crystal & symmetry & case & functional & remark & result \\
\hline
monoclinic HfO2 & - & indium–niobium defect pair (In_Hf–Nb_Hf), M_tot = 0 μ_B at q = 0, M_tot = 1 μ_B at q = -1 & DD-r2SCAN & such values missed their lab check & emission bandwidth at 0 K for electron capture by a center of charge 0 0.59 eV \\
4H-SiC & P63mc & As on Si's site next to Sc on Si's site, on the hexagonal site of Si and the quasi-cubic site of Si, net spin 1 μB at charge +1 and 0 μB at charge 0 & DD-r2SCAN & such values missed their lab check & emission bandwidth at 0 K for electron capture by a center of charge +1 0.41 eV \\